Calculated properties

Task: estimate the HSE06 result for the F-Sn pair (F_O–Sn_In) in IGZO (space group P2/m, #10) (atomically ordered alloy) (remark: shallow levels aren't counted).
Answer: sole stable charge state q 2 e

Q: What does HSE06 give for the B-C pair (B_Ga–C_As) in zinc-blende gallium arsenide (space group F-43m, #216) (remark: shallow levels aren't counted)?
A: The sole stable charge state q is -1 e.

Task: estimate the HSE06 result for the C-Sn pair (C_As–Sn_In) in CuAu-type GaInAs2 (atomically ordered alloy) (remark: shallow levels aren't counted).
Answer: sole stable charge state q 0 e

Task: estimate the HSE06 result for Zr on In's site in bixbyite In2O3 (space group Ia-3) (remark: shallow levels aren't counted).
Answer: sole stable charge state q 1 e